Simulation summary

- cubic boron nitride, pair made of C at the N position and Mg at the B position (C_N–Mg_B), charge -1, spin 1/2, about C3v symmetry, nucleus: B with 4 N at 1.56 to 1.57 Å, 2.71 Å from the atom with the most spin, mean of 3 alike: DFT-HSE06 quadrupole coupling eQVzz/h of ¹¹B 0.07 MHz, net spin on the atom (in its Voronoi cell) -0.001 electrons, net p spin on the atom (in its PAW sphere) -0.001 electrons